DFT results

At the HSE06 level, interstitial O near the interface of amorphous HfO2 on amorphous InGa3Zn2O8 (5.9 Å into the amorphous InGa3Zn2O8 from interface 1, bonded to 1 Ga + 1 O + 1 Zn at charge 0, bonded to 3 Ga at charge -2) (remark: one site in one model; the defect moves or rebonds away from this site; its depth differs with its charge) shows an integrated spin density in charge state -1 of 1 Bohr magnetons, a d(O–Ga), shortest bond of the O atom, q = -1 of 1.892 Å, an IAO charge of the O atom, charge state -1 of -0.64 e and a highest Hirshfeld atomic spin density, on O, q = -1 of 0.48 Bohr magnetons.
According to HSE06, a Si vacancy near the interface of Al2O3 on 4H-SiC(0001) (1.4 Å into the 4H-SiC from interface 2, the C face, (000-1), of 4H-SiC against Al2O3, at a site bonded to 4 C) (remark: one site in one model; the defect moves or rebonds away from this site) has an integrated spin density in charge state +2 of 0.00 Bohr magnetons and a shortest C-C distance across the vacancy in charge state +2 of 1.51 Å.